Computed values

When the (110) surface plane of AgCuIn₂Te₂Se₂ in C2 (Cu termination above Se and, on the other side, Te termination above In) is calculated with r2SCAN+rVV10, the γ_avg is 0.47 J/m^2 and the average tensile surface stress (τ11 + τ22)/2 is 0.1 N/m.

We ran r2SCAN with HSE06 band edges on a native oxygen interstitial in Sr₃MgPtO₆ in R3̄c (in the growth that favours it most) (remark: further charges may be stable) and found that its defect formation energy E^f for a mid-gap Fermi level is 2.29 eV.

We ran r2SCAN meta-GGA on the (121) surface of ZnInCrS4 in Imma (ending in half a plane of S over half a plane of Cr, half a plane of S and S) and found that its magnetic moment within the atomic spheres of the uppermost Cr atoms is 2.67 Bohr magnetons.

When the (110) surface plane of Ti₄NbC₄ in I4/m (half a layer of Nb termination above TiC) is calculated with r2SCAN meta-GGA, the surface relaxation Δz of the outer Nb atoms (relative to the slab center, outward positive) is -0.18 angstrom.

When the (10-11) surface of Ba5As3 in P63/mcm (ending in Ba over As) is calculated with r2SCAN+rVV10, the surface energy per unit area is 0.64 J/m^2.

When a neutral O vacancy in zircon-type LuVO4 in I41/amd (O-rich) is calculated with r2SCAN meta-GGA, the ΔEf without atomic relaxation is 5.94 eV and the Δμ_tot is 0.0 Bohr magnetons.

We ran r2SCAN with HSE06 band edges on substitutional fluorine on the sulfur site in Cu₂HfTe₂S in C2/m (in the growth that favours it most) and found that its E_form at the VBM (q = +1) is 1.20 eV and its E_form at the VBM (q = 0) is 1.57 eV.

When a random alloy of Cu1.5In0.5O in Pn-3m is calculated with HSE06 hybrid DFT (remark: The cell didn't keep the structure that is given, since its atoms moved up to 1.4 Å from their sites, so its values are those of a distorted form), the calculated E_gap is 0.43 eV.

We ran HSE06 hybrid DFT on a vacancy–niobium defect pair (V_Sn–Nb_Sn) in rutile SnO₂ in P4₂/mnm (remark: the host may rearrange around Nb_Sn–v_Sn(0); Nb_Sn–v_Sn can rearrange into a lower defect; v_Sn(0) can rearrange into a lower defect; the host may rearrange around v_Sn(0); v_Sn can rearrange into a lower defect) and found that its E_bind for EF = Ev + Eg/2 (positive means attraction) is 1.75 eV and its E_bind for neutral pair from neutral constituents (positive means attraction) is 3.17 eV.

When Er vacancy in Er3CuSnS7 in P63 is calculated with r2SCAN with HSE06 band edges (remark: further charges may be stable), the no-phonon line energy for electron trapping by the defect in charge state -2 is 1.15 eV, the Franck–Condon shift for electron capture at charge -2 is 0.43 eV, the mean phonon energy ħω for electron capture at q = -2 is 23 meV, the Huang–Rhys factor (lower bound) for electron capture in the -2 charge state is 18.7, the classical barrier for nonradiative electron capture in the -2 charge state is 0.31 eV and the emission peak energy for radiative electron capture in charge state -2 is 0.73 eV.

We ran r2SCAN meta-GGA on the (111) surface plane of Ru₂NbAl in Fm3̄m (half a layer of Nb termination above Ru) and found that its surface relaxation Δz of the outer Nb atoms (relative to the slab center, outward positive) is -0.22 angstrom.

When the (101̄0) surface plane of UPdSn in P6₃/mmc (PdSn termination above 2 U) is calculated with r2SCAN meta-GGA, the isotropic part of the surface stress tensor (positive for tension) is 2.1 N/m.